Calculated properties

- amorphous oxide of Ga and Zn in the atomic ratio 1:1, Zn atom (bonded to 3 O and 1 H; to 4 O without the defect; 1.84 Å from the defect) at an O vacancy holding one H (charge +1; as H on metal; the missing O was bonded to 2 Ga and 1 Zn; nearest metals Ga at 1.8 Å, Zn at 2.0 Å, Ga at 3.1 Å, Ga at 3.5 Å and Zn at 3.6 Å): r2SCAN (remark: such values missed their lab check; a learned potential made the glass) ⁶⁷Zn quadrupolar coupling constant C_Q 22.6 MHz, quadrupole asymmetry parameter η 0.48
- amorphous In-Ga-Zn oxide (In:Ga:Zn = 3:1:2), Zn atom (bonded to 4 O; 3.67 Å from the defect) at an O vacancy holding one H (charge -1; as H on metal; the missing O was bonded to 3 In; nearest metals In at 1.9 Å, In at 2.2 Å, In at 2.2 Å, Zn at 3.5 Å and Zn at 3.5 Å): LAK on r²SCAN geometries (remark: such values missed their lab check; a learned potential made the glass; it may ionize in a larger cell; metals trap two of the electrons, and in HSE06 such forms are almost never as stable as charge +1; includes a lasting rearrangement of the glass) ⁶⁷Zn quadrupolar coupling constant C_Q -17.6 MHz